According to r2SCAN+rVV10, the etch step (*Ge)(*Si)GeF2 + HF(g) + H2O(g) → (*Si)GeF3 + *GeH + H2O(g) (HF breaking the Ge-Ge back bond, with H2O as the proton's relay; once the site has reacted with 1 HF) on (100) surface of Si₀.₅Ge₀.₅ in the 2×1 reconstruction with one H at each end of every dimer (at the Ge whose 2.42 Å bond ruptures, initially bound to F at 1.75 and 1.77 Å, Si at 2.39 Å and Ge at 2.42 Å, lateral cell area 1.22 nm²) (remark: one random arrangement of the alloy) has an interatomic distance between the newly bonded Ge and F atoms in the product of 1.75 Å and an interatomic distance between the newly bonded Ge and H atoms in the product of 1.54 Å.
At the r2SCAN+rVV10 level, the etch step (*Ge)(*GeH)2GeF + HF(g) + HF(g) → (*GeH)2GeF2 + *GeH + HF(g) (HF breaking the Ge-Ge back bond, with a second HF as the proton's relay) on Ge(110), with one H on each top Ge atom (1.36 nm² cell) shows an interatomic distance between the newly bonded Ge and F atoms in the product of 1.75 Å and an interatomic distance between the newly bonded Ge and H atoms in the product of 1.54 Å.